Crystal  Case  Theory  Interatomic distance d_C–N from the defect C, averaged over 3 adjacent N atoms [Å]
cubic BN  C_B-V_B, charge +1, Cs symmetry  PBEsol at r2SCAN's lattice  1.490